When Rh4WMgY3 in #107 is calculated with r²SCAN, the G-modulus is 39 GPa and the E is 105 GPa.
We ran r²SCAN on Zr13Be4B22 in P-6 and found that its G-modulus is 218 GPa and its E is 493 GPa.
When WHfC2 in #194 is calculated with r²SCAN, the G-modulus is 224 GPa and the E is 546 GPa.
When Pa2YC3 in #139 is calculated with r²SCAN, the G-modulus is 85 GPa and the E is 219 GPa.
We ran r²SCAN on BeCo3Re2Ti4 in #123 and found that its G-modulus is 85 GPa and its E is 222 GPa.
We ran r²SCAN on Al2Hf6O in #225 and found that its G-modulus is 66 GPa and its E is 170 GPa.
When Fe4Ta3TiSb4 in #215 is calculated with r²SCAN, the G-modulus is 89 GPa and the E is 228 GPa.
We ran r²SCAN on Ta2N3F in C2/m and found that its G-modulus is 57 GPa and its E is 148 GPa.
When BeZr3B5 in #189 is calculated with r²SCAN, the G-modulus is 214 GPa and the E is 484 GPa.
We ran r²SCAN on Rh6YGe4 in #187 and found that its G-modulus is 83 GPa and its E is 218 GPa.
When CdCaAsF in #129 is calculated with r2SCAN+rVV10, the G-modulus is 29 GPa and the E is 75 GPa.
We ran r²SCAN on MgS2 in #205 and found that its G-modulus is 42 GPa and its E is 104 GPa.